DFT results

formula  system  method  remark  result
amorphous mixed oxide of indium, gallium and zinc in the atomic proportions 2:1:2  O atom (neighbours Ga at 1.87 Å (which has 4 O), Zn at 2.04 Å (4 O), In at 2.14 Å (5 O), In at 2.38 Å (6 O)), melt-quench model no. 5, without defects, 1 eV smearing, energy calibration from the experimental ZnO peak position  LAK with a full core hole on r2SCAN geometries  such values missed their lab check; a learned potential made the glass  onset of the O K-edge absorption (where the cross-section reaches 0.25 Mb) 532.52 eV; centroid of the O K-edge absorption (over 528 to 548 eV) 538.36 eV; peak energy of the O K-edge absorption (the only peak) 534.8 eV
amorphous gallium zinc oxide with an atomic Ga:Zn ratio of 5:1  O atom (neighbours Ga at 1.87 Å (which has 4 O), Ga at 1.88 Å (4 O), Zn at 1.93 Å (4 O); 2.53 Å from the defect) at an O vacancy (charge 0; the missing O was bonded to 2 Ga and 1 Zn; nearest metals Ga at 1.6 Å, Ga at 1.6 Å, Zn at 2.3 Å, Ga at 2.9 Å and Ga at 3.2 Å), broadening width 1 eV, energies corrected to reproduce the experimental peak in ZnO  r2SCAN with half a core hole  such values missed their lab check; a learned potential made the glass  onset of the O K-edge absorption (where the cross-section reaches 0.25 Mb) 532.86 eV; centroid of the O K-edge absorption (over 528 to 548 eV) 539.17 eV; peak energy of the O K-edge absorption (1st of 5 peaks) 534.5 eV; peak energy of the O K-edge absorption (2nd of 5 peaks) 537.5 eV; peak energy of the O K-edge absorption (3rd of 5 peaks) 539.2 eV; peak energy of the O K-edge absorption (4th of 5 peaks) 541.5 eV
amorphous indium gallium oxide with an atomic In:Ga ratio of 2:1  O atom (neighbours Ga at 1.84 Å (which has 5 O), In at 2.10 Å (5 O), In at 2.52 Å (7 O), In at 2.57 Å (6 O)), melt-quench model no. 4, without defects, 1 eV smearing, energy calibration from the experimental ZnO peak position  LAK with a full core hole on r2SCAN geometries  such values missed their lab check; a learned potential made the glass  onset of the O K-edge absorption (where the cross-section reaches 0.25 Mb) 531.39 eV; centroid of the O K-edge absorption (over 528 to 548 eV) 538.46 eV; peak energy of the O K-edge absorption (1st of 4 peaks) 532.9 eV; peak energy of the O K-edge absorption (2nd of 4 peaks) 537.5 eV; peak energy of the O K-edge absorption (3rd of 4 peaks) 541.7 eV; peak energy of the O K-edge absorption (4th of 4 peaks) 545.2 eV
amorphous gallium zinc oxide with an atomic Ga:Zn ratio of 1:1  mean spectrum of 8 random O atoms, melt-quench model no. 3, without defects, 1 eV smearing, energy calibration from the experimental ZnO peak position  r2SCAN with a full core hole  such values missed their lab check; a learned potential made the glass  onset of the O K-edge absorption (where the cross-section reaches 0.25 Mb) 532.50 eV; centroid of the O K-edge absorption (over 528 to 548 eV) 538.72 eV; peak energy of the O K-edge absorption (the only peak) 537.7 eV
amorphous mixed oxide of indium, gallium and zinc in the atomic proportions 1:1:4  random O atom, defects: none  r2SCAN with a full core hole  such values missed their lab check; a learned potential made the glass  onset of the O K-edge absorption (where the cross-section reaches 0.25 Mb, with 1 eV broadening, calibrated to ZnO's measured peak, mean over 48 sites) 532.11 eV; onset of the O K-edge absorption (where the cross-section reaches 0.25 Mb, with 1 eV broadening, calibrated to ZnO's measured peak, lowest of 48 sites) 531.26 eV; onset of the O K-edge absorption (where the cross-section reaches 0.25 Mb, with 1 eV broadening, calibrated to ZnO's measured peak, highest of 48 sites) 532.98 eV; scatter (1σ) of the onset of the O K-edge absorption (over 48 sites) 0.40 eV; onset of the O K-edge absorption (where the cross-section reaches 0.25 Mb, with 1 eV broadening, calibrated to ZnO's measured peak, mean over the 3 sites where it's bonded to 2 Ga and 1 Zn) 532.75 eV; onset of the O K-edge absorption (where the cross-section reaches 0.25 Mb, with 1 eV broadening, calibrated to ZnO's measured peak, mean over the 11 sites where it's bonded to 1 Ga and 2 Zn) 532.16 eV
amorphous indium zinc oxide with an atomic In:Zn ratio of 2:1  O atom (neighbours In at 2.05 Å (which has 5 O), In at 2.13 Å (4 O), In at 2.19 Å (5 O); 3.24 Å from the defect) at an O vacancy (charge 0; the missing O was bonded to 3 In and 1 Zn; nearest metals In at 2.0 Å, In at 2.1 Å, In at 2.5 Å, Zn at 2.8 Å and In at 3.0 Å), broadening width 1 eV, energies corrected to reproduce the experimental peak in ZnO  r2SCAN with a full core hole  such values missed their lab check; a learned potential made the glass; it may ionize in a larger cell  onset of the O K-edge absorption (where the cross-section reaches 0.25 Mb) 530.65 eV; centroid of the O K-edge absorption (over 528 to 548 eV) 538.17 eV; peak energy of the O K-edge absorption (1st of 2 peaks) 532.7 eV; peak energy of the O K-edge absorption (2nd of 2 peaks) 535.1 eV
amorphous indium zinc oxide with an atomic In:Zn ratio of 1:3  O atom (neighbours Zn at 2.09 Å (which has 4 O), In at 2.17 Å (6 O), In at 2.26 Å (6 O), In at 2.27 Å (6 O), Zn at 2.34 Å (4 O)), quench 7, defect-free, rearranged to lower energy, 1 eV broadening, energies calibrated to expt. ZnO peak  LAK with a full core hole on r2SCAN geometries  such values missed their lab check; a learned potential made the glass  onset of the O K-edge absorption (where the cross-section reaches 0.25 Mb) 531.57 eV; centroid of the O K-edge absorption (over 528 to 548 eV) 538.24 eV; peak energy of the O K-edge absorption (1st of 3 peaks) 533.1 eV; peak energy of the O K-edge absorption (2nd of 3 peaks) 535.9 eV; peak energy of the O K-edge absorption (3rd of 3 peaks) 537.7 eV
amorphous mixed oxide of indium, gallium and zinc in the atomic proportions 1:3:2  O atom (of those within 4 Å) whose 1s level changes most at an O vacancy (charge +2)  r2SCAN with half a core hole  such values missed their lab check; a learned potential made the glass; some sites include a lasting rearrangement of the glass  onset of the O K-edge absorption (where the cross-section reaches 0.25 Mb, with 1 eV broadening, calibrated to ZnO's measured peak, mean over the 5 sites where it's bonded to 1 In and 2 Ga) 531.88 eV; onset of the O K-edge absorption (where the cross-section reaches 0.25 Mb, with 1 eV broadening, calibrated to ZnO's measured peak, mean over the 6 sites where it's bonded to 1 In, 2 Ga and 1 Zn) 532.27 eV; onset of the O K-edge absorption (where the cross-section reaches 0.25 Mb, with 1 eV broadening, calibrated to ZnO's measured peak, mean over the 3 sites where it's bonded to 1 In, 1 Ga and 1 Zn) 531.56 eV; onset of the O K-edge absorption (where the cross-section reaches 0.25 Mb, with 1 eV broadening, calibrated to ZnO's measured peak, mean over the 3 sites where it's bonded to 1 In, 1 Ga and 2 Zn) 532.21 eV; centroid of the O K-edge absorption (over 528 to 548 eV, with 1 eV broadening, calibrated to ZnO's measured peak, mean over 33 sites) 538.86 eV; centroid of the O K-edge absorption (over 528 to 548 eV, with 1 eV broadening, calibrated to ZnO's measured peak, lowest of 33 sites) 538.44 eV
amorphous indium gallium oxide with an atomic In:Ga ratio of 3:1  O atom (neighbours Ga at 1.82 Å (which has 5 O), Ga at 1.96 Å (6 O), In at 2.13 Å (6 O), In at 2.38 Å (6 O)), melt-quench model no. 8, without defects, 1 eV smearing, energy calibration from the experimental ZnO peak position  r2SCAN with a full core hole  such values missed their lab check; a learned potential made the glass  onset of the O K-edge absorption (where the cross-section reaches 0.25 Mb) 532.68 eV; centroid of the O K-edge absorption (over 528 to 548 eV) 538.85 eV; peak energy of the O K-edge absorption (1st of 3 peaks) 534.6 eV; peak energy of the O K-edge absorption (2nd of 3 peaks) 537.4 eV; peak energy of the O K-edge absorption (3rd of 3 peaks) 541.3 eV
amorphous InGaZnO4 of low density (5.53 g/cm³)  O atom (neighbours Ga at 1.93 Å (which has 4 O), Ga at 1.96 Å (4 O), Ga at 1.97 Å (4 O), Ga at 2.13 Å (5 O); 2.21 Å from the defect) at an O vacancy (charge +2; the missing O was bonded to 2 Ga and 1 Zn; nearest metals Ga at 1.8 Å, Zn at 2.0 Å, Ga at 2.1 Å, Ga at 3.3 Å and Ga at 3.7 Å), 1 eV broadening, energy scale calibrated to ZnO's measured peak  r2SCAN with a full core hole  such values missed their lab check; a learned potential made the glass  onset of the O K-edge absorption (where the cross-section reaches 0.25 Mb) 533.22 eV; centroid of the O K-edge absorption (over 528 to 548 eV) 538.70 eV; peak energy of the O K-edge absorption (the only peak) 535.8 eV
glassy Ga2O3  O atom (neighbours Ga at 1.81 Å (which has 4 O), Ga at 1.85 Å (5 O), Ga at 1.96 Å (3 O); 2.5 Å from the defect) at an O vacancy (charge 0; the missing O was bonded to 2 Ga; nearest metals Ga at 1.4 Å, Ga at 1.6 Å, Ga at 2.7 Å, Ga at 3.6 Å and Ga at 3.6 Å), broadening width 1 eV, energies corrected to reproduce the experimental peak in ZnO  LAK with a full core hole on r2SCAN geometries  such values missed their lab check; a learned potential made the glass  onset of the O K-edge absorption (where the cross-section reaches 0.25 Mb) 533.04 eV; centroid of the O K-edge absorption (over 528 to 548 eV) 539.14 eV; peak energy of the O K-edge absorption (1st of 3 peaks) 534.2 eV; peak energy of the O K-edge absorption (2nd of 3 peaks) 536.2 eV; peak energy of the O K-edge absorption (3rd of 3 peaks) 544.2 eV
amorphous In-Ga-Zn oxide (In:Ga:Zn = 1:4:1)  O atom (neighbours Ga at 1.91 Å (which has 4 O), Zn at 1.98 Å (4 O), In at 2.12 Å (6 O), In at 2.24 Å (5 O)), defect-free, quenched sample 7, 1 eV broadening, energy scale calibrated to ZnO's measured peak  r2SCAN with a full core hole  such values missed their lab check; a learned potential made the glass  onset of the O K-edge absorption (where the cross-section reaches 0.25 Mb) 532.71 eV; centroid of the O K-edge absorption (over 528 to 548 eV) 538.55 eV; peak energy of the O K-edge absorption (1st of 2 peaks) 534.1 eV; peak energy of the O K-edge absorption (2nd of 2 peaks) 538.2 eV
amorphous mixed oxide of indium, gallium and zinc in the atomic proportions 1:2:1  O atom (neighbours Ga at 1.95 Å (which has 4 O), Zn at 2.07 Å (3 O), Zn at 2.09 Å (5 O), In at 2.11 Å (4 O); 2.42 Å from the defect) at an O vacancy (charge 0; the missing O was bonded to 1 In, 1 Ga and 1 Zn; nearest metals Ga at 1.6 Å, Zn at 1.8 Å, In at 2.5 Å, Zn at 3.2 Å and Ga at 3.3 Å), broadening width 1 eV, energies corrected to reproduce the experimental peak in ZnO  r2SCAN with half a core hole  such values missed their lab check; a learned potential made the glass  onset of the O K-edge absorption (where the cross-section reaches 0.25 Mb) 530.96 eV; centroid of the O K-edge absorption (over 528 to 548 eV) 538.67 eV; peak energy of the O K-edge absorption (1st of 4 peaks) 531.6 eV; peak energy of the O K-edge absorption (2nd of 4 peaks) 535.0 eV; peak energy of the O K-edge absorption (3rd of 4 peaks) 540.8 eV; peak energy of the O K-edge absorption (4th of 4 peaks) 546.8 eV
amorphous gallium zinc oxide with an atomic Ga:Zn ratio of 1:5  O atom (of a hydroxyl; neighbours Zn at 2.01 Å (which has 4 O), Zn at 2.01 Å (4 O), Zn at 2.04 Å (4 O); H at 0.977 Å; 0.98 Å from the defect) at interstitial H (charge +1; as a hydroxyl; nearest metals Zn at 2.4 Å, Zn at 2.5 Å, Zn at 2.6 Å, Zn at 2.6 Å and Ga at 2.8 Å), broadening width 1 eV, energies corrected to reproduce the experimental peak in ZnO  LAK with a full core hole on r2SCAN geometries  such values missed their lab check; a learned potential made the glass  onset of the O K-edge absorption (where the cross-section reaches 0.25 Mb) 533.89 eV; centroid of the O K-edge absorption (over 528 to 548 eV) 539.42 eV; peak energy of the O K-edge absorption (1st of 2 peaks) 536.4 eV; peak energy of the O K-edge absorption (2nd of 2 peaks) 538.7 eV
amorphous In-Ga-Zn oxide (In:Ga:Zn = 3:2:1)  O atom (neighbours In at 2.04 Å (which has 6 O), In at 2.07 Å (5 O), In at 2.12 Å (6 O); 2.58 Å from the defect) at an O vacancy (charge 0; the missing O was bonded to 3 In and 1 Ga; nearest metals Ga at 1.6 Å, In at 2.0 Å, In at 2.6 Å, In at 2.6 Å and In at 3.6 Å), 1 eV broadening, energy scale calibrated to ZnO's measured peak  r2SCAN with half a core hole  such values missed their lab check; a learned potential made the glass  onset of the O K-edge absorption (where the cross-section reaches 0.25 Mb) 530.96 eV; centroid of the O K-edge absorption (over 528 to 548 eV) 538.46 eV; peak energy of the O K-edge absorption (1st of 3 peaks) 532.9 eV; peak energy of the O K-edge absorption (2nd of 3 peaks) 536.2 eV; peak energy of the O K-edge absorption (3rd of 3 peaks) 539.0 eV
amorphous In-Ga-Zn oxide (In:Ga:Zn = 5:1:6)  O atom (neighbours Ga at 1.81 Å (which has 4 O), Zn at 2.13 Å (4 O), In at 2.18 Å (6 O), In at 2.30 Å (6 O)), defect-free, quenched sample 7, rearranged to a lower form, 1 eV broadening, energy scale calibrated to ZnO's measured peak  LAK with a full core hole on r2SCAN geometries  such values missed their lab check; a learned potential made the glass  onset of the O K-edge absorption (where the cross-section reaches 0.25 Mb) 532.27 eV; centroid of the O K-edge absorption (over 528 to 548 eV) 538.58 eV; peak energy of the O K-edge absorption (1st of 3 peaks) 534.0 eV; peak energy of the O K-edge absorption (2nd of 3 peaks) 537.9 eV; peak energy of the O K-edge absorption (3rd of 3 peaks) 540.6 eV
amorphous mixed oxide of indium, gallium and zinc in the atomic proportions 1:1:2  O atom (neighbours Zn at 1.88 Å (which has 4 O), Zn at 1.98 Å (4 O), Zn at 2.01 Å (4 O), In at 2.27 Å (5 O)), melt-quench model no. 7, without defects, 1 eV smearing, energy calibration from the experimental ZnO peak position  r2SCAN with a full core hole  such values missed their lab check; a learned potential made the glass  onset of the O K-edge absorption (where the cross-section reaches 0.25 Mb) 531.67 eV; centroid of the O K-edge absorption (over 528 to 548 eV) 538.84 eV; peak energy of the O K-edge absorption (1st of 5 peaks) 533.3 eV; peak energy of the O K-edge absorption (2nd of 5 peaks) 535.6 eV; peak energy of the O K-edge absorption (3rd of 5 peaks) 538.5 eV; peak energy of the O K-edge absorption (4th of 5 peaks) 542.9 eV
amorphous mixed oxide of indium, gallium and zinc in the atomic proportions 2:1:3  O atom (neighbours Zn at 1.96 Å (which has 4 O), In at 2.07 Å (5 O), In at 2.16 Å (5 O), In at 2.37 Å (6 O)), melt-quench model no. 6, without defects, 1 eV smearing, energy calibration from the experimental ZnO peak position  r2SCAN with half a core hole  such values missed their lab check; a learned potential made the glass  onset of the O K-edge absorption (where the cross-section reaches 0.25 Mb) 531.20 eV; centroid of the O K-edge absorption (over 528 to 548 eV) 538.56 eV; peak energy of the O K-edge absorption (1st of 3 peaks) 532.7 eV; peak energy of the O K-edge absorption (2nd of 3 peaks) 534.8 eV; peak energy of the O K-edge absorption (3rd of 3 peaks) 538.1 eV
amorphous Ga-Zn oxide (Ga:Zn = 1:2)  O atom (neighbours Ga at 1.83 Å (which has 4 O), Zn at 1.90 Å (4 O), Zn at 1.96 Å (5 O)), defect-free, quenched sample 3, 1 eV broadening, energy scale calibrated to ZnO's measured peak  r2SCAN with half a core hole  such values missed their lab check; a learned potential made the glass  onset of the O K-edge absorption (where the cross-section reaches 0.25 Mb) 532.10 eV; centroid of the O K-edge absorption (over 528 to 548 eV) 538.71 eV; peak energy of the O K-edge absorption (1st of 2 peaks) 536.5 eV; peak energy of the O K-edge absorption (2nd of 2 peaks) 542.1 eV
amorphous indium zinc oxide with an atomic In:Zn ratio of 1:1  O atom (neighbours Zn at 1.98 Å (which has 4 O), Zn at 1.99 Å (4 O), Zn at 2.04 Å (4 O), In at 2.24 Å (5 O)), melt-quench model no. 7, without defects, 1 eV smearing, energy calibration from the experimental ZnO peak position  r2SCAN with half a core hole  such values missed their lab check; a learned potential made the glass  onset of the O K-edge absorption (where the cross-section reaches 0.25 Mb) 531.77 eV; centroid of the O K-edge absorption (over 528 to 548 eV) 538.66 eV; peak energy of the O K-edge absorption (1st of 3 peaks) 533.9 eV; peak energy of the O K-edge absorption (2nd of 3 peaks) 537.1 eV; peak energy of the O K-edge absorption (3rd of 3 peaks) 544.4 eV
amorphous indium zinc oxide with an atomic In:Zn ratio of 1:2  O atom (neighbours Zn at 2.02 Å (which has 4 O), Zn at 2.06 Å (4 O), Zn at 2.08 Å (4 O), In at 2.13 Å (5 O); 2.32 Å from the defect) at an O vacancy (charge +2; the missing O was bonded to 3 In and 2 Zn; nearest metals Zn at 2.2 Å, In at 2.4 Å, In at 2.4 Å, Zn at 2.4 Å and In at 2.6 Å), broadening width 1 eV, energies corrected to reproduce the experimental peak in ZnO  LAK with a full core hole on r2SCAN geometries  such values missed their lab check; a learned potential made the glass  onset of the O K-edge absorption (where the cross-section reaches 0.25 Mb) 531.61 eV; centroid of the O K-edge absorption (over 528 to 548 eV) 538.46 eV; peak energy of the O K-edge absorption (1st of 2 peaks) 533.7 eV; peak energy of the O K-edge absorption (2nd of 2 peaks) 544.7 eV
amorphous gallium zinc oxide with an atomic Ga:Zn ratio of 2:1  mean spectrum of 8 random O atoms, melt-quench model no. 3, without defects, 1 eV smearing, energy calibration from the experimental ZnO peak position  r2SCAN with half a core hole  such values missed their lab check; a learned potential made the glass  onset of the O K-edge absorption (where the cross-section reaches 0.25 Mb) 532.69 eV; centroid of the O K-edge absorption (over 528 to 548 eV) 539.26 eV; peak energy of the O K-edge absorption (the only peak) 538.3 eV